Calculated properties

At the optB88-vdW level, Cd3HgTe4 (Pm, monoclinic) shows an atomic volume of 37.0 Å^3/atom.
At the MACE-MPA-0 (machine-learned potential) level, NbTa3O8 (P4/mmm, tetragonal) shows a lowest zone-center optical phonon frequency (negative if imaginary) of -170.1 1/cm.
At the DFT-r2SCAN level, ScZn2Ge2 (I4/mmm, tetragonal) shows a density of 6.084 g/cm^3, an average nearest-neighbor distance ⟨d_NN⟩ of 2.613 Å, a lattice constant a of 3.898 Å, a lattice constant c of 11.53 Å and a Sc-site bond length averaged over the 16 nearest neighbours of 3.250 Å.
According to PET-OMat-S (machine-learned potential), WMoV2O8 (Cmmm, orthorhombic) (remark: doubtful: it relaxed to a cell whose proportions differ from the given one's by over 8%) has an atomic volume of 11.4 Å^3/atom.